Computed values

Q: What does DFT-r2SCAN give for ReMo5CuCa17O36 (110) (P1, #1)?
A: The surface energy is 0.9 J/m².

Q: What does r2SCAN+rVV10 give for InBeMgLiTe4 (100) (I-4, #82) (remark: perhaps lowered by a distortion)?
A: The surface energy is 0.8 J/m².

Q: What does r2SCAN+U give for Ta2Ni2Mg2O9 (101) (Pbcn, #60)?
A: The surface energy is 1.4 J/m².

Q: What does DFT-r2SCAN give for KScC2O6 (0001) (R-3c, #167)?
A: The surface energy is 0.4 J/m².

Task: estimate the DFT-r2SCAN result for Cu3YS3 (111) (Pnma, #62) (remark: perhaps lowered by a distortion).
Answer: surface energy 0.6 J/m²

Task: estimate the DFT-r2SCAN result for the (110) surface of Ni2GaAl (Fm-3m) (no spin).
Answer: surface energy 1.5 J/m²

Q: What does DFT-r2SCAN give for VTi2BC2 (101) (Cmcm, #63)?
A: The surface energy is 2.2 J/m².

Q: What does r2SCAN+rVV10 give for Ba5Rb2F12 (0001) (R-3m, #166)?
A: The surface energy is 0.2 J/m².